Calculated properties

According to hybrid DFT (HSE06), a (11-20)-oriented surface of trigonal Cr1 Hf1 N3 Ti1 (P3m1) (film 7.7 angstroms in thickness) (remark: not the ground state; doubtful: the cells may be in different spin or electronic states, so their differences needn't come from the stated change) has a magnetization M of 0.56 μB per atom.